Hf1 Te4 in P4/mcc, tetragonal | HSE06 | calculated band-gap energy 0.00 eV